{"formula": "orthorhombic iridium monosilicide", "sg": "Pnma, #62", "case": "Co in solid solution, chemical potentials bounded by the elemental phases or spontaneous vacancy formation, competing compounds not considered", "xc": "optB86b-vdW on r2SCAN geometries", "remark": "the same calculation in r2SCAN missed its lab check; this route is in doubt", "activation energy for Si-vacancy-mediated diffusion at equilibrium under Ir-rich conditions, referenced to the most stable site [eV]": 3.83, "activation energy for Si-vacancy-mediated diffusion at equilibrium under Si-rich conditions, referenced to the most stable site [eV]": 7.71}
{"formula": "orthorhombic nickel monosilicide", "sg": "Pnma, #62", "case": "Sb in solid solution, chemical potentials bounded by the elemental phases or spontaneous vacancy formation, competing compounds not considered", "xc": "optB86b-vdW on r2SCAN geometries", "remark": "the same calculation in r2SCAN missed its lab check; this route is in doubt", "activation energy for Si-vacancy-mediated diffusion at equilibrium under Ni-rich conditions, referenced to the most stable site [eV]": 1.75, "activation energy for Si-vacancy-mediated diffusion at equilibrium under Si-rich conditions, referenced to the most stable site [eV]": 2.73}
{"formula": "cubic ruthenium monosilicide", "sg": "Pm-3m, #221", "case": "Co in solid solution, chemical potentials bounded by the elemental phases or spontaneous vacancy formation, competing compounds not considered", "xc": "RPBE on r2SCAN geometries", "remark": "the same calculation in r2SCAN missed its lab check; a structure wasn't relaxed in its final electronic state; may not be converged with the cell's size; this route is in doubt", "activation energy for Si-vacancy-mediated diffusion at equilibrium under Ru-rich conditions, referenced to the most stable site [eV]": 3.28, "activation energy for Si-vacancy-mediated diffusion at equilibrium under Si-rich conditions, referenced to the most stable site [eV]": 4.70}